DFT results

Q: What does PBEsol give for the point defect Ga_Sn in chalcopyrite MgSnSb2 (1 in every 10 substituted)?
A: The computed largest spacing between adjacent energy levels near the Fermi level is 0.390 eV and the computed gap between the highest occupied and lowest unoccupied levels is 0.000 eV.

Task: estimate the vdW-DF2 result for Te substituting for V in LuVO4 in C2/c (1 in 4).
Answer: computed largest spacing between adjacent energy levels near the Fermi level 1.480 eV and computed gap between the highest occupied and lowest unoccupied levels 0.240 eV
In the lab, undoped LuVO4 (I41/amd) shows a band gap of 3.8 eV (single crystal).

Task: estimate the HSE06 result for the calcium copper zinc phosphide Ca3Cu2Zn2P4 in P-3m1, trigonal.
Answer: computed largest spacing between adjacent energy levels near the Fermi level 0.780 eV and computed gap between the highest occupied and lowest unoccupied levels 0.780 eV

Q: What does HSE06 give for S substituting for O in Ca4PdO6 in R-3c (1 in 24)?
A: The computed largest spacing between adjacent energy levels near the Fermi level is 3.236 eV and the computed gap between the highest occupied and lowest unoccupied levels is 3.236 eV.